DFT results

Formula  Space group  Theory  Calculated band gap E_g [eV]
Mg3MoP4  Pmn21  HISS+SOC  1.5
KRbMg3GeP4  P2  HSE06  1.6
intermetallic ScNbV4  F-43m  HSE12  0.0
Na2InSbI6  R3  GW (G0W0@r2SCAN)  2.3